DFT results

Si(001)/SiO2/Hf0.5Zr0.5O2 stack, Si atom (bonded to 4 O at 1.61 to 1.64 Å; 2.9 Å into the amorphous SiO2 from the Si/SiO2 interface at the channel's upper face) in a stack / HSE06 ΔSCF (remark: atoms' shifts narrowly missed their lab check; one small model of the interface; the frozen core made Si's shifts 12% too large in test molecules; includes this model's interface dipole) / core-level Si 2p binding-energy shift (relative to the mean line inside the Si) 3.96 eV